CsPbInBr5Cl (P1) / HSE06 (remark: doubtful: it includes the strain energy of another functional's geometry) / energy of mixing from CsPbInCl6 and CsPbInBr6 in the P312 structure: 0.134 meV/atom
YZrZn (Cmcm, no. 63) / r2SCAN / lattice constant a: 3.405 Å / lattice constant b: 15.99 Å / lattice constant c: 5.007 Å
In5PAs4 (I4/mmm, no. 139) / HSE06 / calculated band gap: 0.00 eV
Y4RhAl (F-43m, no. 216), thallium dopant on an aluminum site, substituted fraction x = 1/4 / r2SCAN / lattice constant a: 13.56 Å / mean distance from the doped site to its 12 nearest neighbours: 3.309 Å / change in volume per atom: 0.934 %
CaZnIn2N2 (Imma, no. 74) / PBEsol / formation energy: -0.10 eV per atom
CaMgZn2Al (I-4m2, no. 119), (100) surface plane, 10.5 Å thick / MVS / density of states within about 0.2 eV of the Fermi level: 0.501 states/eV per atom
Y6Te3Se2 (C2/m, no. 12) / HISS / density of states within about 0.4 eV of the Fermi level: 0.453 states/eV per atom
K2MgC2O6 (R-3m, no. 166), neutral carbon vacancy, 44-atom host supercell / PBEsol+SOC / net spin moment of the cell: 3.999 μB / largest spin moment on one atom: 1.028 μB / largest orbital moment on one atom, in size: 0.002 μB
Rb2ThCl2I4 (C2/m, no. 12), neutral oxygen at an interstitial site, 36-atom host supercell, chemical potentials taken from the elemental phases / r2SCAN+rVV10 (remark: doubtful: it includes the strain energy of another functional's geometry) / formation energy: -0.98 eV
LaZnSi (I41md), (110) surface, 7.5 Å film / OFR2 / density of states within about 0.2 eV of the Fermi level: 0.599 states/eV per atom
ScAuZnAl (F-43m, no. 216) / HSE06 (remark: doubtful: it includes the strain energy of another functional's geometry) / formation energy: -0.56 eV per atom
VNi3 (Pmmn, no. 59) / MEAM (force field) (remark: without LO-TO splitting) / highest zone-center phonon: 429 cm⁻¹
rhombohedral BaTiO3, lutetium dopant on a barium site, substituted fraction x = 1/9 / HSE06 / calculated widest gap near the Fermi level: 3.551 eV / calculated gap between filled and empty levels: 0.000 eV; vs measured: undoped BaTiO3 (tetragonal perovskite): band gap 3.2 eV (approximate value)
CaLa3Te4 (P63/mmc, no. 194) / r2SCAN / density of states within about 0.4 eV of the Fermi level: 0.584 states/eV per atom
Ru2ZnAl3 (P4/mmm, no. 123) / PBEsol / formation energy: -0.52 eV per atom
Al4AsP3 (Pm-3m, no. 221) / LDA (remark: doubtful) / density of states within about 0.4 eV of the Fermi level: 0.359 states/eV per atom
Y2ZrSb3 (I4/mmm, no. 139), (110) surface plane, 12.0 Å thick / PBEsol / work function: 3.89 eV
Cd6Se5Te (Pmm2, no. 25), neutral oxygen at an interstitial site, 24-atom host supercell, chemical potentials taken from the elemental phases / TM (remark: doubtful: it includes the strain energy of another functional's geometry) / formation energy: -0.27 eV
TiTaV2O6 (R3, no. 146), neutral vanadium-on-titanium antisite, 40-atom host supercell / r2SCAN / density of states within about 0.4 eV of the Fermi level: 0.338 states/eV per atom / spin polarisation near the Fermi level: 19.07 % / net spin moment of the cell: 23 μB / largest spin moment on one atom: 2.197 μB
RhPdNiAl (F-43m) / LDA (remark: doubtful: it includes the strain energy of another functional's geometry) / formation energy: -0.51 eV per atom
CrHfCN (Cm, no. 8), neutral carbon vacancy, 32-atom host supercell / r2SCAN+rVV10 (remark: doubtful) / net spin moment of the cell: 0.250 μB / largest spin moment on one atom: 2.671 μB
Sc3AlN4 (P-43m, no. 215) / PET-OMat-S (machine-learned potential) / bulk modulus: 147 GPa
SrRhZn (P4/nmm), (100) surface, 11.2 Å film / HSE03 / calculated band gap: 0.00 eV
CsNaSe (P4/nmm, no. 129), neutral sodium vacancy, 24-atom host supercell / PBEsol (remark: doubtful: the moment doesn't fit the electron count, so bands are partly filled on this k-mesh) / net spin moment of the cell: 0.801 μB / largest spin moment on one atom: 0.126 μB
TiSi2NbC4 (P3m1, no. 156), neutral niobium vacancy, 32-atom host supercell / PBEsol / density of states within about 0.4 eV of the Fermi level: 0.194 states/eV per atom
KCuTe, (11-20) surface slab, approximately 11 Å thick, indexed in the ordered unit cell, with Cs on the outermost K sites / PBEsol / ionization energy: 3.37 eV
Pb2Sn4S3Se3 (P2/m), (110) surface, 7.2 Å film / r2SCAN / mean distance to the nearest neighbour: 2.688 Å / distance between the film's outermost nuclei: 6.455 Å / shortest distance between two atoms: 2.586 Å
MgSnO2 (Pmm2), sheet, 1 layer / HISS (remark: doubtful) / ionization energy: 5.27 eV
ZrAuCu, (100) surface slab, thickness ~8 Å, Ti replacing the outermost Au atoms / HSE06 / density of states within about 0.2 eV of the Fermi level: 0.369 states/eV per atom / spin polarisation near the Fermi level: 43.20 % / largest spin moment on one atom: 1.548 μB
Ni, substitutional tungsten, substituted fraction x = 1/27 / r2SCAN / spin polarisation near the Fermi level: -67.81 % / largest spin moment on one atom: 0.809 μB
β-SeO2, iron dopant on a selenium site (site 2 of 2), substituted fraction x = 1/8 / evGW0@r2SCAN / calculated widest gap near the Fermi level: 3.471 eV / calculated gap between filled and empty levels: 3.471 eV
GeSiO4 (Cmmm, no. 65), (010) surface plane, 6.1 Å thick / HSE06 / calculated smallest direct gap: 4.627 eV